Computed values

YBiCl6 in R3 was studied in r2SCAN+rVV10, where its mh* along the heaviest direction equals 16.96 m₀, its separation ΔE between the top valence band and the next lower band at the hole band edge equals 0.54 eV, its minimum energy separation to the next conduction band for states near the CBM equals 0.23 eV and its closest approach in energy of the top valence band to the next lower band around the VBM equals 0.37 eV.
The (0001) surface plane of trigonal KNa3P4Th2 in P-3m1 (terminated at a different atomic plane) was studied in r2SCAN+rVV10 (remark: may be polar), where its surface energy equals 0.63 J m-2.
SnO2 with 15% GeO2, doped with 10^15.4 cm⁻³ N, grown at 600 °C with anion share 1 and 10^0 bar of hydrogen was studied in our DFT code (r2SCAN) (remark: hydrogen from H2 or its compound with the anion, whichever gives it the lower chemical potential), where its EF at 300 K equals 1.45 eV and its dopant chemical potential relative to saturation equals 3.05 eV.
Within DFT-r2SCAN, hexagonal Mo2Ni3Si in P6_3/mmc is found to have a mass density of 9.11 g/cm^3, an E_coh of 5.33 eV atom⁻¹ and a density of states at the Fermi energy of 0.71 per eV per atom.
Cr³⁺-doped Cs2KAlBr6 at 1 GPa was studied in embedded-cluster CASCI(3,5) on r2SCAN orbitals, where its ²E energy equals 1.679 eV, its Stokes shift energy of the ⁴T_2 level equals 0.259 eV and its optical emission energy equals 1.044 eV.
Within VASP (PBEsol with hybrid band edges), GaSb, doped with 10^18.85 cm⁻³ Be, grown at 625 °C with anion share 1 and 10^−3 bar of hydrogen, annealed at 500 °C (remark: in holes, at the solubility limit) is found to have a log10 doping limit (cm⁻³) of 20.03.
tetragonal HHf2OY2 in P-4m2 was studied in DFT-PBE, where its volume equals 20.2 Å3/atom.
Within DFT-r2SCAN, rhombohedral KO2Y in R-3m is found to have a mass density of 4.15 g/cm^3, an E_hull (compound itself excluded from the hull) of -141 meV/atom and an E_coh of 5.68 eV atom⁻¹.
The (110) surface plane of cubic Al2Ba in Fd-3m was studied in DFT-r2SCAN, where its work function equals 2.87 eV.
Within HSE06 defect and phase energies in mass-action equilibrium, zinc-doped GaSe with a dopant concentration of 10^16 cm⁻³, grown at 450 °C and anion share 0.9 is found to have a log₁₀(solubility/cm⁻³) of 15.47 and a dopant chemical potential relative to saturation of 0.149 eV.
orthorhombic CaHNiSi in Pnma was studied in r2SCAN+rVV10, where its volume equals 14.5 Å3/atom.
tetragonal Rb2TeBr6 in I4/m was studied in DFT-HSE06, where its computed smallest direct gap equals 2.85 eV.